Computed values

compound, symmetry, case, method, remark, result
rocksalt indium phosphide, -, "In-site W (W_In), 12.5% W-doped", r²SCAN+SOC, -, density of states within about 0.4 eV of the Fermi energy 0.408 states/eV per atom
Al4GaN2P3, I-4m2, "(100) face, film 5.4 angstroms in thickness", MACE-MPA-0+D3(BJ) (machine-learned potential), -, surface energy per unit area 1.33 J/m2
Ta2BaKO6, I4/mmm, "O-site N (N_O), sublattice concentration 1/18", HSE06, -, substitution energy E_sub 2.64 eV
L12 MnNi3, Pm-3m, "Sn substituting for Ni, 1 in 24", PET-OMat-S (machine-learned potential), -, substitution energy E_sub 0.03 eV
ordered Ca4As2.5P0.5, I-4, "As-site Ge (Ge_As) (site 1 of 2), sublattice concentration 1/10", PBEsol, -, substitution energy E_sub 1.40 eV
AuAgCs2Cl2Br4, I4/mmm, "(100) face, film 11.3 angstroms in thickness", HSE06, -, theoretical VBM–CBM gap 1.94 eV
Cu3Co3S8, R-3m, -, r²SCAN+rVV10, -, density of states within about 0.4 eV of the Fermi energy 0.507 states/eV per atom
CuNiTe, -, "(001)-oriented film, roughly 12 angstroms thick, using the ordered phase's crystallographic axes", LDA, -, electron work function 4.29 eV
BiLaO4, -, "(001)-oriented film, ca. 10 Å thick, in the ordered crystal's own setting, outermost O sites occupied by S", HLE16, -, electron affinity 6.97 eV
silver(II) fluoride, I4/mcm, "(100) face, film 8.3 angstroms in thickness", r²SCAN, -, ionization potential 7.58 eV
Co2TiSi, Fm-3m, -, PBEsol, -, volume 11.5 Å³/atom
Cu3SbTe4, I-42m, -, PBEsol, -, bulk modulus 58 GPa
NbCaO3, Pnma, "(001) face, film 8.2 angstroms in thickness", r²SCAN+D3(BJ), doubtful: it includes the strain energy of another functional's geometry, surface energy per unit area 1.64 J/m2
Y2SSeH2, P-3m1, "(11-20) face, film 9.4 angstroms in thickness", HISS, -, ionization potential 5.75 eV
Ba8Ir4Al3Ga, R3m, -, PET-OMAD-S (machine-learned potential), -, enthalpy of mixing ΔH_mix from the R3m end members Ba2IrAl and Ba2IrGa -0.428 meV/atom
silver tellurite, P2_1/c, "(001) face, film 3.6 angstroms in thickness", PBEsol, -, ionization potential 4.66 eV
InLa2Ge, Amm2, "(010) face, film 9.2 angstroms in thickness", r²SCAN, -, surface energy per unit area 1.08 J/m2
lithium chromate, R-3, "O-site N (N_O) (site 3 of 4), sublattice concentration 1/24", PBEsol+SOC, -, total spin moment ms of the cell 1.002 μB; highest spin moment of any atom 0.489 μB; maximum magnitude of the site-projected orbital moment 0.004 μB
Al6CuTa, P4/mmm, "neutral Al-on-Ta antisite (Al_Ta), 32-atom host supercell, chemical potentials taken from the elemental phases", LDA, doubtful: it includes the strain energy of another functional's geometry, defect formation enthalpy ΔHf 0.63 eV
ordered BaIn0.5Ga1.5Ge2, P-4m2, -, r²SCAN+rVV10, -, density of states within about 0.4 eV of the Fermi energy 0.318 states/eV per atom
Ti2HfN, Cmmm, "Ti-site Pb (Pb_Ti), sublattice concentration 1/18", PBEsol, -, substitution energy E_sub 3.24 eV
FeMn2Ge3, Cmmm, "neutral Ge vacancy (V_Ge) (site 1 of 2), 36-atom supercell", r²SCAN, doubtful, total spin moment ms of the cell 39.63 μB
Ga4ZnPt3Y2, P-4m2, "neutral Zn-on-Y antisite (Zn_Y), 30-atom host supercell, chemical potentials taken from the elemental phases", PET-OMAD-S (machine-learned potential), doubtful: it relaxed to a cell whose proportions differ from the given one's by over 8%, defect formation enthalpy ΔHf 3.09 eV
YB6, Pm-3m, -, AM05, -, density of states within about 0.4 eV of the Fermi energy 0.123 states/eV per atom
SrGe2I6, C2/m, -, rev-vdW-DF2, -, volume 39.1 Å³/atom
Mg4Ga2BiSbN8, Pm, -, r²SCAN, -, ΘD (elastic) 499.5 K
calcium metavanadate, C2/m, -, GW (G0W0 from r²SCAN), -, theoretical maximum bandgap in the neighbourhood of the Fermi energy 5.224 eV; theoretical gap between the highest occupied and lowest unoccupied levels 5.224 eV
Ag2Au3Ba3, Cmcm, "(110) face, film 8.8 angstroms in thickness", LDA, -, electron work function 1.76 eV
Al8Ti, I4/mmm, "(110) face, film 12.2 angstroms in thickness", WC, doubtful: it includes the strain energy of another functional's geometry, surface energy per unit area 1.06 J/m2
Cu2SnBr6, -, "neutral Sn-on-Cu antisite in a sheet, 36-atom cell", HISS, -, ionization potential 5.48 eV
NiAs-type CuSn, P6_3/mmc, "Cu-site As (As_Cu), 25% As-doped", optB86b-vdW, -, density of states within about 0.4 eV of the Fermi energy 0.410 states/eV per atom
Mn2Al, I4/mmm, -, PET-OMat-S (machine-learned potential), -, GH 130.2 GPa; aggregate Young's modulus Y (VRH) 322.1 GPa; single-crystal elastic constant C11 369.6 GPa; single-crystal elastic constant C12 129.8 GPa; single-crystal elastic constant C13 147.3 GPa; single-crystal elastic constant C33 263.9 GPa